| crystal | space group | system | functional | remark | result |
|---|---|---|---|---|---|
| TiRu3P2 | No. 26 | - | LDA | - | electronic DOS in a window of about ±0.4 eV centered on the Fermi energy 0.476 states/eV per atom |
| KGaTe2 | No. 12 | - | OFR2 | - | electronic DOS in a window of about ±0.4 eV centered on the Fermi energy 0.310 states/eV per atom |
| La6In2CO | Fm-3m | Si substituting for C, 1 in 4 | r²SCAN+SOC | - | electronic DOS in a window of about ±0.4 eV centered on the Fermi energy 0.527 states/eV per atom |
| TaW2Mo8 | No. 12 | - | HISS | - | electronic DOS in a window of about ±0.4 eV centered on the Fermi energy 0.346 states/eV per atom |
| Cr3Si-type Mo3Pt | - | - | LDA | - | electronic DOS in a window of about ±0.4 eV centered on the Fermi energy 1.017 states/eV per atom |
| SrCuSb | No. 194 | - | BEEF-vdW | - | electronic DOS in a window of about ±0.4 eV centered on the Fermi energy 0.195 states/eV per atom |
| rock-salt InTe | - | V_In×, 32-atom cell | PBEsol | - | electronic DOS in a window of about ±0.4 eV centered on the Fermi energy 0.408 states/eV per atom |
| ScTa5Nb10C8 | Pm | close pair | HSE06 | - | electronic DOS in a window of about ±0.4 eV centered on the Fermi energy 0.297 states/eV per atom |
| 2H-NbS2 | P63/mmc | Br substituting for S, 6.25% Br | SG4 | doubtful: the cells may differ in a second way, such as a distortion that only some of them made, so their differences needn't come from the stated change | electronic DOS in a window of about ±0.4 eV centered on the Fermi energy 0.580 states/eV per atom |
| NbMo3S4Se4 | No. 187 | S_Se× (next to 3 Mo), 36-atom cell | optB88-vdW | - | electronic DOS in a window of about ±0.4 eV centered on the Fermi energy 0.229 states/eV per atom |
| Fe3Ge | No. 221 | Re_Fe, 1 in 24 | optB86b-vdW | - | electronic DOS in a window of about ±0.4 eV centered on the Fermi energy 0.892 states/eV per atom; spin polarisation near the Fermi level -48.47 %; net spin magnetic moment per cell 51.75 μB; maximum atom-resolved spin moment 2.343 μB |
| Rb3As2 | No. 15 | - | HSE06 | - | electronic DOS in a window of about ±0.4 eV centered on the Fermi energy 0.757 states/eV per atom |